Ba3CdN2O (P4/mmm, #123) by HSE -> CBM effective mass 0.51 m_e
InGa3Al3N7 (R3m) by LDA -> CBM effective mass 0.24 m_e
CsMg4Sb3 (P4/mmm) by GGA-PBEsol -> CBM effective mass 0.34 m_e
NaRhSe2 (R-3m, #166) by HSE -> CBM effective mass 0.29 m_e
Zn3Hg3SeTe5 (Pmm2, #25) by r²SCAN -> CBM effective mass 0.04 m_e
Mg3Zr2TiN6 (C2/m) by GGA-PBEsol (remark: doubtful) -> CBM effective mass 0.37 m_e
CuIn4AlTe8 (P-42m, #111) by HISS+SOC (remark: doubtful) -> CBM effective mass 0.19 m_e
ScBiO2I2 (P4mm, #99) by r2SCAN+D3(BJ) -> CBM effective mass 3.18 m_e